Calculated properties

[r2SCAN with a full core hole] a-InGaZnO (In:Ga:Zn = 3:1:1), O atom (neighbours In at 2.10 Å (which has 5 O), In at 2.12 Å (6 O), In at 2.12 Å (5 O); 2.23 Å from the defect) at an O vacancy (charge +2; the missing O was bonded to 3 In; nearest metals In at 2.2 Å, In at 2.2 Å, In at 2.7 Å, In at 3.4 Å and In at 3.6 Å) (remark: such values missed their lab check; a learned potential made the glass; includes a lasting rearrangement of the glass): shift of the onset of the O K-edge absorption (relative to the same atom without the defect) = 0.15 eV, shift of the centroid of the O K-edge absorption (relative to the same atom without the defect) = -0.30 eV
[r2SCAN with a full core hole] InGaZnO₄ (amorphous, quench rate = 3 K/ps), O atom (of a hydroxyl; neighbours Zn at 1.96 Å (which has 4 O), In at 2.17 Å (6 O); H at 0.983 Å; 0.98 Å from the defect) at interstitial H (charge +1; as a hydroxyl; nearest metals Zn at 2.3 Å, Ga at 2.4 Å, In at 2.5 Å, In at 2.8 Å and Zn at 3.0 Å) (remark: such values missed their lab check; a learned potential made the glass; includes a lasting rearrangement of the glass): shift of the onset of the O K-edge absorption (relative to the same atom without the defect) = 1.39 eV, shift of the centroid of the O K-edge absorption (relative to the same atom without the defect) = 0.54 eV